{"formula": "tetragonal Be6MnFeCo2Zn6", "sg": "I-42m, #121", "xc": "DFT-PBE", "remark": "doubtful: it includes the strain energy of another functional's geometry", "mixing energy relative to Be3MnCoZn3 and Be3FeCoZn3 in the P-4m2 structure [meV per atom]": -2.178}